DFT results

compound, symmetry, system, theory, remark, formation energy [eV]
willemite-II Si3N4, -, "Vac_Si[0] defect, 28-site supercell, μ_N at the N-rich limit", DFT-PBE, -, 7.80
Mg2Cd2ZnTe5, "Cm, #8", "Vac_Cd[0] defect (site 1 of 2), supercell size: 30 atoms, reference: pure elements", PET-OMat-S (machine-learned potential), -, 2.62
MgGeNSb, "P3m1, #156", "Vac_Ge[0] defect, supercell size: 36 atoms, reference: pure elements", DFT-PBEsol, -, 1.70
α-NaFeO2-type KBiS2, -, "Vac_S[0] defect, supercell size: 28 atoms, reference: pure elements", DFT (LDA), doubtful: it includes the strain energy of another functional's geometry, 2.34
TaW2MoSe8, "Pmm2, #25", "Ta_i[0] defect, supercell size: 24 atoms, reference: pure elements", PBE+D3(BJ), -, 3.56
In2Ga3AlN6, "P3m1, #156", "Vac_Ga[0] defect (site 1 of 3), supercell size: 36 atoms, reference: pure elements", DFT-PBE, -, 6.98
Ga6P5As, P3m1, "neutral O interstitial, 36-atom cell, from the pure elements", DFT-r2SCAN, -, -1.19
BiCu, "P63/mmc, #194", "Cu_Bi[0] defect, 32-site supercell, μ_Bi at the Bi-rich limit", r2SCAN+rVV10, doubtful, 0.65